DFT results

Task: estimate the BEEF-vdW result for Fe2CoRu5Ga8 (space group No. 139) (remark: doubtful: it includes the strain energy of another functional's geometry).
Answer: E_form -0.21 eV per atom

Task: estimate the rMS-RPBEl result for Sr3Fe2SnO9 (space group No. 164) (remark: doubtful: it includes the strain energy of another functional's geometry).
Answer: E_form -1.88 eV per atom

Task: estimate the DFT-PBEsol result for Pb6STe5 (space group No. 164).
Answer: E_form -0.39 eV per atom

Task: estimate the BEEF-vdW result for an ultrathin sheet of PbBi2S4 (space group No. 166) (1L nanosheet).
Answer: E_form -0.46 eV per atom

Q: What does PET-MAD-S 1.6 (machine-learned potential) give for Ta4Nb5W (space group Amm2)?
A: The E_form is -0.02 eV per atom.

Q: What does MS-PBEl give for Pt3Pd7 (space group No. 12) (remark: doubtful: it includes the strain energy of another functional's geometry)?
A: The E_form is -0.02 eV per atom.

Q: What does MACE-MPA-0 (machine-learned potential) give for ordered Ba0.5Sr0.5O (space group No. 187)?
A: The E_form is -2.66 eV per atom.

Task: estimate the DFT (r2SCAN) result for LaUW2B8 (space group No. 38) (remark: doubtful).
Answer: E_form -0.49 eV per atom

Task: estimate the DFT-PBEsol result for RuPd3SiGe3 (space group No. 6).
Answer: E_form -0.50 eV per atom

Q: What does PET-OMAD-S (machine-learned potential) give for InGa5NP4As (space group No. 146)?
A: The E_form is -0.30 eV per atom.

Q: What does hybrid DFT (HSE06) give for ordered Sn0.25Ge0.75 (space group No. 63) (remark: doubtful: it includes the strain energy of another functional's geometry)?
A: The E_form is 0.04 eV per atom.

Task: estimate the DFT-PBEsol result for Y2NiPdAs2 (space group No. 26).
Answer: E_form -1.15 eV per atom

Task: estimate the DFT-PBEsol result for MoIr2Co (space group No. 139).
Answer: E_form -0.19 eV per atom

Task: estimate the DFT-PBEsol result for Sc2Zn2O5 (space group No. 164).
Answer: E_form -2.50 eV per atom

Task: estimate the hybrid DFT (HSE06) result for CoIrSb2P2 (space group No. 7).
Answer: E_form -0.50 eV per atom

Q: What does hybrid DFT (HSE06) give for Ta2O3 (space group R-3)?
A: The E_form is -2.51 eV per atom.

Task: estimate the SevenNet-l3i5+D3(BJ) (machine-learned potential) result for Ga2AlTe3 (space group No. 12).
Answer: E_form -0.32 eV per atom

Task: estimate the DFT (r2SCAN) result for Ca3Nb2O8 (space group No. 12).
Answer: E_form -3.17 eV per atom

Q: What does LAK give for Li2CaI4 (space group C2/m) (remark: doubtful: it includes the strain energy of another functional's geometry)?
A: The E_form is -1.69 eV per atom.

Q: What does SG4 give for SrAgAuSiTe3Se (space group P1)?
A: The E_form is -0.48 eV per atom.

Task: estimate the DFT (LDA) result for BiSbSe2Te (space group R3m) (remark: doubtful: it includes the strain energy of another functional's geometry).
Answer: E_form -0.21 eV per atom

Task: estimate the hybrid DFT (HSE06) result for Pt6Cu5As (space group No. 71) (remark: doubtful: it includes the strain energy of another functional's geometry).
Answer: E_form -0.27 eV per atom

Task: estimate the DFT (r2SCAN) result for Li4CaSb2 (space group No. 166).
Answer: E_form -0.89 eV per atom

Q: What does r²SCAN-L give for Sc3GeN (space group No. 127) (remark: doubtful: it includes the strain energy of another functional's geometry)?
A: The E_form is -1.23 eV per atom.